[PET-OMat-S (machine-learned potential)] Zn2Ir2B (P4/mbm, No. 127) (remark: without LO-TO splitting): ω_max(Γ) = 590 cm-1